{"compound": "Hf₃TiBi₂As₂", "space_group": "P6̄m2", "method": "PBEsol", "density of states within about 0.4 eV of the Fermi level [states/eV per atom]": 0.358, "highest zone-centre vibration of the computed cell [cm⁻¹]": 279.2, "energy relative to the P3m1 order [meV/atom]": 1.748}